Computed values

- InGa5TeSe3S2 [Cm]: rev-vdW-DF2 volume per atom 25.9 Å³/atom
- Bi<sub>2</sub>NiO<sub>12</sub>Sr<sub>2</sub>Te<sub>2</sub> [R-3, No. 148]: SevenNet-l3i5 (machine-learned potential) volume per atom 13.3 Å³/atom
- Mo3WS6 [Pm]: GFN1-xTB (tight binding) (remark: doubtful: it relaxed to a cell whose proportions differ from the given one's by over 8%) volume per atom 18.1 Å³/atom
- CdHg<sub>5</sub>Mg<sub>4</sub>Te<sub>10</sub> [C2, No. 5]: HSE06 volume per atom 34.7 Å³/atom
- Cl<sub>4</sub>CsH<sub>2</sub>Rb [I422, No. 97]: r²SCAN volume per atom 28.4 Å³/atom
- AgAuScY [F-43m, No. 216]: PBEsol volume per atom 20.9 Å³/atom
- Cd3Mg2ZnSe5Te [Cm]: r²SCAN volume per atom 28.0 Å³/atom
- CaMgC3 [Pmn21]: Hartree-Fock volume per atom 15.5 Å³/atom